r2SCAN+rVV10 run on C16H10N4O8Zn2 (P21/c, monoclinic) finished: ΔE_hull = 170 meV/atom, cohesive energy (E_coh) = 5.29 eV/atom, ρ = 2.00 g/cm³
r2SCAN run on SrRhAl4 (Pmma, orthorhombic) finished: formation energy from the elements = -0.60 eV/atom
r2SCAN run on YNiIrSi2 (I-4m2, tetragonal) finished: Fermi-level DOS including spin-orbit effects = 0.36 per eV per atom, spin-orbit-corrected cohesive energy E_coh = 5.85 eV/atom
r2SCAN run on Ni8B2As (C2/m, monoclinic) finished: average volume per atom = 10.0 Å³ per atom
r2SCAN run on Ba2Au3Al4Sn (P-4m2) finished: average net Bader charge per Ba atom = 1.24 e, average net Bader charge per Au atom = -2.20 e, average net Bader charge per Al atom = 1.28 e, average net Bader charge per Sn atom = -0.98 e
r2SCAN+U run on MgMn2V4O12 (C2, monoclinic) finished: 3d orbital population per Mn atom (occupied states) = 5.1, centroid of the occupied Mn 3d PDOS (E_VBM = 0) = -3.24 eV, 3d orbital population per V atom (occupied states) = 3.0, centroid of the occupied V 3d PDOS (E_VBM = 0) = -4.87 eV, 2p orbital population per O atom (occupied states) = 4.9, centroid of the occupied O 2p PDOS (E_VBM = 0) = -4.61 eV
r2SCAN run on DyRu2SiC (Cmcm) finished: C44 = 68.1 GPa, C55 = 112 GPa, C66 = 81.1 GPa
r2SCAN run on Sc3NiIn (P63/mmc) finished: interband ε2 averaged over 800–2500 nm = 32